GAM gives VFeP$_{2}$O$_{8}$F$_{2}$ (#2) a largest spin moment on one atom of 4.114 μB. PET-MAD-S 1.6 (machine-learned potential) predicts that TaAsTe (#71) (remark: without LO-TO splitting) has a highest zone-center phonon of 231 cm-1. DFT-r2SCAN predicts that PbInScCl$_{6}$ (#149) has a hole mass (harmonic mean over directions) of 1.679 m_e, a shear modulus (Hill average) of 4.56 GPa, a Young's modulus (Hill average) of 12.59 GPa, an elastic constant C11 of 33.51 GPa and an elastic constant C12 of 25.95 GPa. DFT-r2SCAN gives Ir$_{2}$ZrSiGe (#107) a volume of 16 Å³/atom. rVV10 gives C$_{6}$H$_{8}$Cl$_{2}$N$_{2}$Ni (#13) (external pressure of 4.5 GPa) a lowest optical phonon at the zone centre (negative if imaginary) of -27.55 cm⁻¹. rVV10 gives MnGeTe$_{4}$ (#12) a bulk modulus of 41 GPa. EAM (force field) predicts that Mo$_{2}$W$_{2}$AlTa (#139) has a bulk modulus of 222 GPa. DFT-r2SCAN predicts that ZnZrMg (#129) has a density of 5.134 g/cm³, a mean distance to the nearest neighbour of 2.856 Å, a lattice constant a of 3.121 Å, a lattice constant c of 12.02 Å and a mean distance from the Zr site to its 13 nearest neighbours of 3.143 Å. DFT-HSE06 gives Mg$_{3}$Hg$_{2}$SSe$_{4}$ (#160) (under uniaxial strain of +2.4% in the [0001] direction) a lattice constant a of 4.214 Å, a lattice constant c of 52.90 Å, a density of 5.034 g/cm³, a mean distance to the nearest neighbour of 2.578 Å, a shortest distance from S to its first shell of neighbours of 2.470 Å and a longest distance from S to its first shell of neighbours of 2.589 Å. DFT-PBEsol gives CrB-type molybdenum monoboride (under uniaxial strain of -0.8% in the [010] direction) an energy relative to the unstrained cell of 0.933 meV/atom and a uniaxial stress, positive in tension of -3.489 GPa. DFT (LDA) predicts that arsenic(II) sulfide (#15) (external pressure of 3 GPa) has a hole mass (harmonic mean over directions) of 0.684 m_e. DFT-r2SCAN predicts that orthorhombic NiTiSi (#62) (sheared by +2.4% between the [010] and [001] axes) has a mean distance to the nearest neighbour of 2.371 Å, a shortest distance from Ti to its first shell of neighbours of 2.564 Å and a longest distance from Ti to its first shell of neighbours of 2.914 Å. DFT (LDA) predicts that Al$_{2}$PtCo (#4) has a magnetic moment of 0.0 μB/atom. DFT-r2SCAN predicts that TaCoNiGa (P42/mmc) (remark: doubtful: it includes the strain energy of another functional's geometry) has an energy relative to the F-43m order of -64.44 meV/atom. PBEsol+DMFT gives VMo4S4Se6 (P3m1) (on the lattice of VSn4S4Se6) a largest lasting moment of a d shell in the paramagnet of 1.422 μB, a largest instantaneous moment of a d shell of 2.244 μB and a mass enhancement of the quasiparticles of 2.435. DFT-PBEsol gives MoW$_{5}$N$_{6}$ (#156) (-2% biaxial strain parallel to (0001)) a density of states within about 0.4 eV of the Fermi level of 0.636 states/eV per atom, an energy relative to the unstrained cell of 13.96 meV/atom and a mean in-plane stress, positive in tension of -10.07 GPa.